## a Ga dangling bond (backed by two Sb and one O) near the interface of Al2O3 on Ga-terminated GaSb(001), 0.2 Å into the GaSb from interface 1, the upper cation-terminated (001) face of GaSb against Al2O3, total charge 0, reaction: Ga• + H2 → Ga-H + H
LC-ωPBE + transition-state theory with a kT/h prefactor results
remark: one path at one site in one model; the released atom ends up bonded, not free; the products have a lower arrangement; not checked against measurements
common logarithm of the zero-point-corrected back-reaction rate in s⁻¹ at 125 °C: -7.1
common logarithm of the zero-point-corrected back-reaction rate in s⁻¹ at 400 °C: 1.3

## beta-Si$_3$N$_4$ [P6$_3$/m], C dopant on a Si site (CSi), charge -3, spin 1/2, about C1 symmetry, nucleus: Si with 4 N at 1.73 to 1.77 Å, 3.03 Å from the atom with the most spin
PBEsol on HSE06 geometries results
remark: this charge is never the stable one; the isotropic part lacks core polarization
A$_{iso}$(²⁹Si): -25.0 MHz
anisotropic HF interaction constant b for ²⁹Si (defined by A∥ = a + 2b): -3.02 MHz

## the gas-phase dissociative electron attachment e⁻ + GeH3(NHMe) → GeH2(NHMe)⁻ + H
r2SCAN-D4//ωB97X-D3(BJ) results
remark: not checked against measurements
0 K thermochemical limit for the reaction: 1.86 eV

## clean W(110) surface, full inhibitor layer of trimethoxy(phenyl)silane (bound by SiPh(OMe)3 → SiC9H13O3* + ½ H2), 1.48 nm² surface unit cell, packing density 1.3 molecules/nm²
r2SCAN+rVV10 results
remark: a molecule has in effect broken
work function φ: 3.05 eV

## amorphous Al2O3 with 7.2 OH per nm², F atom (bonded to Si, and to Al of the surface) of intact adsorbed SiMe3F, coverage 0.90 per nm²
r2SCAN ΔSCF on r2SCAN+rVV10 geometries results
remark: not checked against measurements; one small patch, and a learned potential made the glass; the surface is metastable, as it has a lower form
core-level F 1s binding-energy shift (relative to F bonded to Si in gaseous SiMe3F): 0.84 eV
initial-state part of the F 1s shift (relative to F bonded to Si in gaseous SiMe3F): 1.99 eV
final-state (screening) part of the F 1s shift (relative to F bonded to Si in gaseous SiMe3F): -1.15 eV

## clean Ru(0001) surface, reaction HfCl4 → HfCl3* + Cl* at a full inhibitor layer of thiophene (bound by thiophene → C4H4S*; 2.5 per nm²), 10 Pa gas pressure, 1.57 nm² cell
transition-state theory on r2SCAN+rVV10 results
remark: not checked against measurements; an unconfirmed saddle; with estimated vibrations
Arrhenius activation energy at 250 °C, relative to the adsorbed state: 0.21 eV
log10 of the forward prefactor in s⁻¹ at 250 °C, with the adsorbed state as the initial state: 13.1
log10 of the rate constant from the adsorbed state in s⁻¹ at 250 °C: 11.1
log10(k$_{rev}$/s⁻¹) at 250 °C: 10.5
log10 of the site-normalised forward rate (s⁻¹) at 250 °C, reverse step neglected: 4.1

## an isolated pair of neutral F and I atoms, lowest electronic state found, classical scattering by the repulsive part of the potential, I striking F at rest, by laboratory energy
scalar-relativistic r2SCAN results
remark: not checked against measurements
elastic stopping cross section at 768 eV: 564 eV Å²
elastic stopping cross section at 2304 eV: 1050 eV Å²
elastic stopping cross section at 7680 eV: 1700 eV Å²
elastic stopping cross section at 23039 eV: 2370 eV Å²

## hydrogenated amorphous silicon carbonitride (SiCN:H) with 21% H (modelled as Si46N32C26H28), one Cl2 molecule, at one cell's lowest site, centred 1.98 Å from the nearest atom of the undisturbed glass, closest contact Cl to H 2.28 Å, at rest
r2SCAN+rVV10 results
remark: the glass is a bond-switching model; for the intact gas, which may also react with the glass
guest harm. vib. freq. (highest, glass fixed): 290 cm^-1
guest harm. vib. freq. (2nd highest, glass fixed): 220 cm^-1
3rd highest harmonic vibrational wavenumber of the guest in the rigid glass: 180 cm^-1
4th highest harmonic frequency of the guest (host atoms fixed): 130 cm^-1
5th highest harmonic frequency of the guest (host atoms fixed): 90 cm^-1
6th highest harmonic frequency of the guest (host atoms fixed): 90 cm^-1